DFT results

At the harmonic transition-state theory on rev-vdW-DF2 level, the reaction IrF6* → IrF5* + F* on Ir(111) precovered with 7.8 Si per nm² (1.03 nm² cell) (remark: this method missed its lab check on clean surfaces' barriers; the surface itself rearranges; may be too fast, as any rise to the separated fragments isn't counted; further bonds break past the saddle) shows a log₁₀ of the surface reaction probability per collision from the gas phase at 300 °C of 0.0. According to harmonic transition-state theory on RPBE//rev-vdW-DF2, the reaction Rh(acac)3* → Rh(CH3C(O)CHC(CH2)O)(acac)2* + H* on Rh(111) precovered with 10.2 Si per nm² (1.57 nm² cell, acac: acetylacetonate) (remark: the barrier may be too high, as the path starts above the reactants' lowest state; the surface itself rearranges; may be too fast, as any rise to the separated fragments isn't counted) has a log₁₀ of the surface reaction probability per collision from the gas phase at 300 °C of -27.9. According to harmonic transition-state theory on optB88-vdW//rev-vdW-DF2, the reaction Ru(C6H6)(chd)* → Ru(cyclo[CH2CHCHCHCHCH])(C6H6)* + H* on Ru(0001) precovered with 7.5 H per nm² (1.59 nm² cell, chd: 1,3-cyclohexadiene) (remark: the same calculation in rev-vdW-DF2 missed its lab check on clean surfaces' barriers; any barrier to entering the layer is left out; may be too fast, as any rise to the separated fragments isn't counted) has a log10 of the reactive sticking coefficient at 300 °C, neglecting site blocking by the layer of -0.5. At the harmonic transition-state theory on RPBE//rev-vdW-DF2 level, the dissociation of adsorbed Al(CH3)3 into adsorbed Al(CH3)2 and CH3 on Al-terminated θ-CuAl2(001) with 1.6 preadsorbed acetylacetonate ligands per nm² (1.83 nm² cell, acac: acetylacetonate) (remark: may be too fast, as any rise to the separated fragments isn't counted) shows a log10 of the reactive sticking coefficient at 300 °C, neglecting site blocking by the layer of -10.0. According to harmonic transition-state theory on rev-vdW-DF2, H abstraction from CH3OH* to give CH2OH* and H* on Mo(110) bearing 1.7 PhEt per nm² (1.75 nm² cell, PhEt: ethylbenzene) (remark: this method missed its lab check on clean surfaces' barriers; the search may have missed a lower arrangement of the layer; any barrier to entering the layer is left out) has a log10 of the reactive sticking coefficient at 300 °C, neglecting site blocking by the layer of -3.2. According to harmonic transition-state theory on r²SCAN+rVV10//rev-vdW-DF2, the reaction AlH3(N(CH3)3)* → AlH2(N(CH3)3)* + H* on Al/Sc-terminated Al3Sc(111) precovered with 6.9 Cl per nm² (surface cell area 1.16 nm²) (remark: the same calculation in rev-vdW-DF2 missed its lab check on clean surfaces' barriers; may be too fast, as any rise to the separated fragments isn't counted) has a log10 of the reactive sticking coefficient at 300 °C, neglecting site blocking by the layer of 0.0. At the harmonic transition-state theory on RPBE//rev-vdW-DF2 level, the surface reaction SiHCl3_ad → SiCl3_ad + H_ad on Si-terminated CoSi2(111) in the presence of 9.0 coadsorbed Cl per nm² (surface cell area 1.12 nm²) (remark: the barrier may be too high, as the path starts above the reactants' lowest state; the surface itself rearranges; the layer rearranges into a higher form than its reference, and a lower one may exist; may include a further rebuilding of the surface; may be too fast, as any rise to the separated fragments isn't counted) shows a log10 of the reactive sticking coefficient at 300 °C, neglecting site blocking by the layer of -43.9. According to harmonic transition-state theory on r²SCAN+rVV10//rev-vdW-DF2, HCN* → CN* + H* on Al/Ni-terminated NiAl(110) with 7.5 preadsorbed Al(CH3) per nm² (surface cell area 0.94 nm²) (remark: the same calculation in rev-vdW-DF2 missed its lab check on clean surfaces' barriers; the barrier may be too high, as the path starts above the reactants' lowest state; the saddle has no imaginary mode on a rigid slab; the layer rearranges into a higher form than its reference, and a lower one may exist; may be too fast, as any rise to the separated fragments isn't counted) has a log10 of the reactive sticking coefficient at 300 °C, neglecting site blocking by the layer of -15.2. At the harmonic transition-state theory on r²SCAN+rVV10//rev-vdW-DF2 level, the dissociation of SiH2Cl2* into SiHCl2* and H* on the Si-terminated C54 TiSi2(111) surface precovered with 8.8 Br atoms/nm² (surface cell area 1.36 nm²) (remark: the same calculation in rev-vdW-DF2 missed its lab check on clean surfaces' barriers; the layer has a lower arrangement that the search missed; the surface itself rearranges; counts from the reactant's rearranged layer; the top may be too high, as its layer is in a higher form than the reactant's; the search may have missed a lower arrangement of the layer; may include a further rebuilding of the surface; the layer is metastable) shows a log10 of the reactive sticking coefficient at 300 °C, neglecting site blocking by the layer of -19.1. According to harmonic transition-state theory on r²SCAN+rVV10//rev-vdW-DF2, the reaction SiCl2* → SiCl* + Cl* on Ni/Si-terminated NiSi(111) precovered with 3.5 Cl per nm² (1.16 nm² cell) (remark: the same calculation in rev-vdW-DF2 missed its lab check on clean surfaces' barriers; the saddle has no imaginary mode on a rigid slab; the surface itself rearranges; the layer rearranges into a higher form than its reference, and a lower one may exist; any barrier to entering the layer is left out) has a log10 of the reactive sticking coefficient at 300 °C, neglecting site blocking by the layer of 0.0. According to harmonic transition-state theory on r²SCAN+rVV10//rev-vdW-DF2, the reaction Al(EtCp)I2* → AlI2* + (EtCp)* on Al/Co-terminated CoAl(110) (remark: the same calculation in rev-vdW-DF2 missed its lab check on barriers; the energy of spin polarization is rev-vdW-DF2's; the program warned about an electronic state; the barrier may be far too high, as the path may not begin at the reactant's lowest pose; the slab's lower magnetic state isn't used) has a log₁₀ of the surface reaction probability per collision from the gas phase at 300 °C of 0.0. According to harmonic transition-state theory on optB88-vdW//rev-vdW-DF2, scission of Al(C2H5)2I* into Al(C2H5)2* and I* on γ-TiAl(110) terminated by Al (remark: the same calculation in rev-vdW-DF2 missed its lab check on barriers; no saddle was found on the path; a reactant or product has no intact minimum; further bonds break past the saddle) has a log₁₀ of the surface reaction probability per collision from the gas phase at 300 °C of 0.0. According to harmonic transition-state theory on optB88-vdW//rev-vdW-DF2, the dissociation of MoCl5* into MoCl4* and Cl* on the Si-terminated (112) surface of tetragonal MoSi2 precovered with 16.9 Si/nm² (surface cell area 1.24 nm²) (remark: the same calculation in rev-vdW-DF2 missed its lab check on clean surfaces' barriers; the layer has a lower arrangement that the search missed; the surface itself rearranges; counts from the reactant's rearranged layer; the top may be too high, as its layer is in a higher form than the reactant's; may be too fast, as any rise to the separated fragments isn't counted) has a log₁₀ of the surface reaction probability per collision from the gas phase at 300 °C of 0.0.